BrSSc (Pmmn) | r2SCAN+rVV10 | formation energy from the elements -2.11 eV per atom
Ga11N12Zn (P31m) | r2SCAN meta-GGA | formation energy from the elements -0.53 eV per atom